Calculated properties

Fe2N [P-1] by r²SCAN -> total magnetic moment per atom 1.05 μB/atom [experimental value: Fe2N (ζ, Pbcn): saturation moment per atom 0.033 μB (0 K)]
La6ThZr7N14 [R-3] by r²SCAN -> total magnetic moment per atom 0.00 μB/atom